Cs2Au2Te5Se (space group C2)
functional: PET-OMat-S (machine-learned potential)
formation energy: -0.46 eV per atom

Cs2PtF6 (space group Fm-3m)
functional: PET-MAD-S 1.6 (machine-learned potential)
formation energy: -2.43 eV per atom

AgTaNb2W4 (space group C2/m)
functional: r²SCAN+SOC
formation energy: 0.23 eV per atom

FeAs2O (space group Pmc21)
functional: rVV10
formation energy: -0.33 eV per atom

As2S2Se (space group R3m)
functional: LDA
formation energy: -0.20 eV per atom

CaGeIn4Se8 (space group R3m)
functional: PBEsol
formation energy: -0.60 eV per atom

NaBO2 (space group I-42d)
functional: RPA@r²SCAN
formation energy: -2.42 eV per atom
measured: NaBO2 (trigonal, R-3c): formation enthalpy -976 kJ/mol (298 K)

Ba3Mg2CdO6 (space group C2)
functional: HSE06
formation energy: -2.36 eV per atom

MoRu2Ag (space group P4/mmm)
functional: PBEsol
formation energy: 0.32 eV per atom

Zr8Co2NiPd (space group P422)
functional: PBEsol
formation energy: -0.35 eV per atom

Sr3Sc2O5Se (space group P4/mmm)
functional: LDA
remark: doubtful: it includes the strain energy of another functional's geometry
formation energy: -3.32 eV per atom

Au4Ca4Bi3Sb (space group P-43m)
functional: PBEsol
formation energy: -0.76 eV per atom